formula; system; theory; remark; energy of the final state relative to the neutral site alone and H2O in the gas [eV]
near-interface regular In–O bond, a-Al2O3 on a-InGaZnO4; 3.3 Å into the amorphous InGaZnO4 from interface 2, total charge 0, reaction: In-O + H2O → In-OH + H-O; RPBE; "one path at one site in one model; may include a change elsewhere in the stack; the products have a lower arrangement; not checked against measurements"; 1.16
near-interfacial oxygen vacancy in the Si4O5N2/Si(001) system; 0.3 Å into the amorphous Si4O5N2 from interface 1, total charge 0, reaction: Si-Si + H2O → Si-OH + H-Si; RPBE; "one path at one site in one model; an end point may not be fully relaxed; the path dips below its end; not checked against measurements"; 1.44
a regular Si-O bond near the interface of amorphous SiO2 on amorphous InGaZnO4; 0.1 Å into the amorphous InGaZnO4 from interface 2, total charge 0, reaction: Si-O + H2O → Si-OH + H-O; HISS; "one path at one site in one model; the products have a lower arrangement; not checked against measurements"; 0.78
regular Hf-O bond near the interface of HfO2/nitrided SiO2 on Si(001); 1.1 Å into the amorphous SiO2 from interface 2, the first interface of SiO2 with HfO2, total charge 0, reaction: Hf-O + H2O → Hf-OH + H-O; r2SCAN+rVV10; "one path at one site in one model; the end is hardly a minimum; not checked against measurements"; 1.46
single oxygen vacancy near the interface between (100)-oriented orthorhombic Hf0.5Zr0.5O2 and the amorphous SiO2 beneath it; 5.0 Å into the amorphous SiO2 from interface 1, total charge 0, reaction: Si-Si + H2O → Si-OH + H-Si; r2SCAN; "one path at one site in one model; may include a change elsewhere in the stack; the products have a lower arrangement; not checked against measurements"; -1.66
near-interface regular Zn–O bond, a-Al2O3 on a-InGaZn4O7; 0.1 Å into the amorphous InGaZn4O7 from interface 2, total charge 0, reaction: Zn-O + H2O → Zn-OH + H-O; HISS; "one path at one site in one model; the bonds that change differ from those named; an end point may not be fully relaxed; the path dips below its end; not checked against measurements"; 0.74
regular Si-O bond near the interface of SiO2 on Si0.75Ge0.25(001) strained to Si; 0.6 Å into the Si0.75Ge0.25 from interface 1, total charge 0, reaction: Si-O + H2O → Si-OH + H-O; HISS; "one path at one site in one model; the products have a lower arrangement; not checked against measurements"; 1.51
regular Si-O bond near the interface of SiO2 on the polar faces of GaN; 1.3 Å into the amorphous SiO2 from interface 1, the Ga face, (0001), of GaN against SiO2, total charge 0, reaction: Si-O + H2O → Si-OH + H-O; HSE06; "one path at one site in one model; an end point may not be fully relaxed; the path dips below its end; the products have a lower arrangement; not checked against measurements"; -0.98
near-interface regular Zr–O bond, a-ZrO2 on a-SiO2; 2.1 Å into the amorphous ZrO2 from interface 1, total charge 0, reaction: Zr-O + H2O → Zr-OH + H-O; HISS; "one path at one site in one model; the bonds that change differ from those named; an end point may not be fully relaxed; may include a change elsewhere in the stack; the path dips below its end; not checked against measurements"; 1.15